Computed values

According to DFT-HSE06, a (100) slab of MgIn2Ga2 in P4/mbm (7.2 Å film) has a vacuum work function of 4.03 eV.

According to r²SCAN+rVV10, a sheet of NbW2S4Te2 in Cm (2 layers) has a vacuum work function of 5.52 eV.

According to DFT-PBEsol, a (11-20) slab of Co3Ni2Ag in P-6m2 (5.1 Å film) has a vacuum work function of 4.51 eV.

At the DFT-r2SCAN level, the (010) surface of MoRhP in Pnma (5.8 Å film) shows a vacuum work function of 4.78 eV.

According to DFT-HSE06, a (100) slab of Mg3La2Pd2 in C2/m (9.6 Å film) has a vacuum work function of 2.90 eV.

According to MS-PBEl, a (110) slab of InSn2Te4 in I-42d (7.4 Å film) has a vacuum work function of 4.68 eV.

At the r²SCAN+D3(BJ)-ATM+SOC level, a (10-10) slab of Sc6IrAs2 in P-62m (6.3 Å film) shows a vacuum work function of 3.14 eV.

According to r²SCAN+SOC, a (110) slab of CaY8 in I4/mmm (22.6 Å film) has a vacuum work function of 2.77 eV.